First-principles data

We ran r²SCAN on Zr$_{3}$PdPt$_{2}$Al$_{3}$ (P-62m, hexagonal) and found that its electrons per atom (filled shells, Zr 4d) is 3.0, its band centre from the Fermi level (filled shells, Zr 4d) is -2.77 eV, its electrons per atom (filled shells, Pd 4d) is 9.2, its band centre from the Fermi level (filled shells, Pd 4d) is -4.43 eV, its electrons per atom (filled shells, Pt 5d) is 8.8 and its band centre from the Fermi level (filled shells, Pt 5d) is -4.35 eV.
We ran r2SCAN+rVV10 on La12Co5Pt (C2/m) and found that its electrons per atom (filled shells, Pt 5d) is 8.8 and its band centre from the Fermi level (filled shells, Pt 5d) is -4.04 eV.
We ran r²SCAN on Ca$_{2}$Au$_{4}$Al$_{3}$Ge (P-4m2, tetragonal) and found that its electrons per atom (filled shells, Au 5d) is 9.6, its band centre from the Fermi level (filled shells, Au 5d) is -5.54 eV, its electrons per atom (filled shells, Al 3p) is 2.6, its band centre from the Fermi level (filled shells, Al 3p) is -3.30 eV, its electrons per atom (filled shells, Ge 4s) is 1.6 and its band centre from the Fermi level (filled shells, Ge 4s) is -8.80 eV.
We ran r²SCAN on Au$_{7}$As (Fm-3m, cubic) and found that its electrons per atom (filled shells, Au 5d) is 9.7, its band centre from the Fermi level (filled shells, Au 5d) is -4.27 eV, its electrons per atom (filled shells, As 4s) is 1.9, its band centre from the Fermi level (filled shells, As 4s) is -10.80 eV, its electrons per atom (filled shells, As 4p) is 3.5 and its band centre from the Fermi level (filled shells, As 4p) is -4.09 eV.